{"formula": "SnPbZn2Rb4", "sg": "Amm2, orthorhombic", "case": "neutral Pb antisite on the Zn site (PbZn), 32-atom supercell", "xc": "DFT (PBEsol)", "remark": "doubtful: the moment doesn't fit the electron count, so bands are partly filled on this k-mesh", "net spin moment of the cell [μB]": 0.750, "largest spin moment on one atom [μB]": 0.100}
{"formula": "MgTaRu2", "sg": "Fm-3m", "case": "(110) surface, 4.4 Å film", "xc": "DFT (r2SCAN)", "mean distance to the nearest neighbour [Å]": 2.535, "distance between the film's outermost nuclei [Å]": 2.918, "shortest distance between two atoms [Å]": 2.459}
{"formula": "Sc5CN4", "sg": "I4/m, tetragonal", "xc": "DFT (PBEsol)", "elastic constant C33 [GPa]": 392.5, "elastic constant C44 [GPa]": 140.0, "Poisson's ratio (Hill average)": 0.219, "longitudinal speed of sound in a polycrystal [km/s]": 9.516, "transverse speed of sound in a polycrystal [km/s]": 5.707, "elastic Debye temperature [K]": 835.6}
{"formula": "SnGeS2Se2", "sg": "P222, orthorhombic", "xc": "rVV10", "hole mass (harmonic mean over directions) [m_e]": 2.612, "highest zone-centre vibration of the computed cell [cm⁻¹]": 379.1, "energy of mixing from SnSSe and GeSSe in the Pccm structure [meV/atom]": 2.111}
{"formula": "ZrScMg(0 0 1) slab", "sg": "P4/nmm, tetragonal", "case": "d_slab = 13.4 Å", "xc": "DFT (r2SCAN)", "density of states within about 0.2 eV of the Fermi level [states/eV per atom]": 1.191}
{"formula": "Sn2Ca6O", "sg": "Fm-3m, cubic", "case": "Mn at the Sn position (MnSn), 1 in every 8 substituted", "xc": "DFT (r2SCAN)", "remark": "doubtful", "substitution energy [eV]": 3.65}
{"formula": "InRhZrMg", "sg": "F-43m, cubic", "xc": "DFT (PBEsol)", "calculated band gap [eV]": 0.47}
{"formula": "Al6Fe", "sg": "Cmcm, orthorhombic", "case": "Ni at the Fe position (NiFe), 1 in every 4 substituted", "xc": "DFT (r2SCAN)", "density of states within about 0.4 eV of the Fermi level [states/eV per atom]": 0.355}
{"formula": "Ni8PtCo2", "sg": "C2/m, monoclinic", "xc": "BEEF-vdW", "remark": "doubtful: it includes the strain energy of another functional's geometry", "formation energy [eV/atom]": -0.01}
{"formula": "TiZrSe4", "sg": "P2/m, monoclinic", "xc": "hybrid DFT (HSE06)", "remark": "doubtful: the average over energy may be far from the value at the Fermi level itself, and can even change the other way", "density of states within about 0.4 eV of the Fermi level [states/eV per atom]": 0.055}
{"formula": "Ga2PdIrSr(1 0 0) slab", "sg": "P4/nmm, tetragonal", "case": "d_slab = 4.3 Å", "xc": "DFT (r2SCAN)", "work function [eV]": 2.98}
{"formula": "Cd5PbS3Se3", "sg": "Cm, monoclinic", "case": "neutral vacant S site (VS) (next to 4 Cd), 36-atom supercell", "xc": "DD-r²SCANH", "calculated widest gap near the Fermi level [eV]": 2.423, "calculated gap between filled and empty levels [eV]": 2.423}
{"formula": "La2IrAg", "sg": "R-3m", "case": "(11-20) surface, 6.3 Å film", "xc": "vdW-DF-cx", "density of states within about 0.2 eV of the Fermi level [states/eV per atom]": 0.656}
{"formula": "CuZnRu2Sc8", "sg": "I4/mmm, tetragonal", "xc": "DFT-LDA", "remark": "doubtful: it includes the strain energy of another functional's geometry", "formation energy [eV/atom]": -0.27}
{"formula": "CoPtNi3", "sg": "I4mm", "case": "(110) surface, 7.3 Å film", "xc": "DFT (r2SCAN)", "remark": "doubtful: it includes the strain energy of another functional's geometry", "surface energy [J/m2]": 2.18}
{"formula": "Ta4Zr", "sg": "I4/m, tetragonal", "case": "Nb at the Ta position (NbTa), 1 in every 20 substituted", "xc": "hybrid DFT (HSE06)", "substitution energy [eV]": -0.07}
{"formula": "RhFeTi4", "sg": "P4/mmm, tetragonal", "xc": "DFT (PBEsol)", "density of states within about 0.2 eV of the Fermi level [states/eV per atom]": 0.814, "shear modulus (Hill average) [GPa]": 78.20, "Young's modulus (Hill average) [GPa]": 203.6, "elastic constant C11 [GPa]": 308.4, "elastic constant C12 [GPa]": 101.6, "elastic constant C13 [GPa]": 118.6}
{"formula": "In7N3P3As", "sg": "Cm, monoclinic", "case": "C at the P position (CP) (site 1 of 3), 1 in every 6 substituted", "xc": "DFT (PBEsol)", "remark": "doubtful: it relaxed to a cell whose proportions differ from the given one's by over 8%", "substitution energy [eV]": 2.84}
{"formula": "ScCoCuIn", "sg": "F-43m", "xc": "DFT (PBEsol)", "remark": "without LO-TO splitting", "highest zone-center phonon frequency [cm-1]": 246}
{"formula": "Ge13SiC2", "sg": "P1, triclinic", "case": "Pb at the Ge position (PbGe) (site 2 of 13), 1 in every 26 substituted", "xc": "r²SCAN+rVV10", "substitution energy [eV]": 0.33}
{"formula": "ZnSr2O3(0 0 1) slab", "sg": "C2/c, monoclinic", "case": "d_slab = 11.8 Å", "xc": "DFT-LDA", "ionization energy [eV]": 4.80}
{"formula": "Co3Si", "sg": "I4/mcm, tetragonal", "case": "Ga at the Si position (GaSi), 1 in every 8 substituted", "xc": "DFT (PBEsol)", "lattice constant a [Å]": 4.793, "lattice constant c [Å]": 7.251, "mean distance from the doped site to its 8 nearest neighbours [Å]": 2.392, "change in volume per atom [%]": 1.303}
{"formula": "Ga2Te5", "sg": "C2/m", "xc": "r²SCAN+D4", "formation energy [eV/atom]": -0.28}
{"formula": "In5Ag(1 1 0) slab", "sg": "P4/mmm, tetragonal", "case": "d_slab = 9.2 Å", "xc": "SevenNet-l3i5 (machine-learned potential)", "surface energy [J/m2]": 0.31}